hexagonal AlNbZr in P6_3/mmc, #194; SCAN; mean atomic volume 18.7 Å³/atom
FeSi-type chromium monogermanide; r2SCAN meta-GGA; net magnetic moment μ 0.97 μ_B/atom